DFT results

Ni$_{12}$VSb$_3$ (P4/mmm)
functional: HSE06
energy of formation: -0.13 eV/atom

Sb$_2$STe$_2$ (R-3m)
functional: rVV10
energy of formation: -0.22 eV/atom

SnFe$_2$Sr$_2$BaO$_9$ (P-3m1)
functional: rMS-RPBEl
remark: doubtful: it includes the strain energy of another functional's geometry
energy of formation: -1.86 eV/atom

Mg2Al2S3Te2 (P-3m1)
functional: r2SCAN+rVV10
remark: doubtful: it includes the strain energy of another functional's geometry
energy of formation: -1.19 eV/atom

MoNb$_3$Zr$_2$N$_6$ (Amm2)
functional: HSE06
remark: doubtful: it includes the strain energy of another functional's geometry
energy of formation: -1.23 eV/atom

PtBa$_2$Si (Amm2)
functional: PET-OMat-S (machine-learned potential)
energy of formation: -0.65 eV/atom

TaSr$_2$NO$_3$ (Cmcm)
functional: HSE06
energy of formation: -2.64 eV/atom

ZnCdMgSe$_2$S (C2)
functional: WC
remark: doubtful: it includes the strain energy of another functional's geometry
energy of formation: -0.85 eV/atom

Pd$_3$Se (Cmcm)
functional: PET-MAD-S 1.6 (machine-learned potential)
energy of formation: -0.20 eV/atom

SnCu$_4$ (P4/nbm)
functional: PBEsol
energy of formation: 0.12 eV/atom

Sn$_2$S$_3$Te (Pmc2$_1$), isolated sheet, 1 ML
functional: PBEsol+D3(BJ)
remark: doubtful: it includes the strain energy of another functional's geometry
energy of formation: -0.30 eV/atom

ZrHf$_4$C$_2$N$_3$ (I4mm)
functional: PET-OMat-S (machine-learned potential)
energy of formation: -1.51 eV/atom

CuAgZnSiSe2Te2 (C2)
functional: PBEsol
energy of formation: -0.21 eV/atom

Zn$_2$Ni$_6$N (Fm-3m)
functional: r2SCAN
energy of formation: -0.18 eV/atom

Bi$_2$Pb$_2$AsPO$_{10}$ (P1)
functional: r2SCAN
energy of formation: -1.68 eV/atom

PdCoZr$_4$ (P4/mcc)
functional: r2SCAN+rVV10
energy of formation: -0.35 eV/atom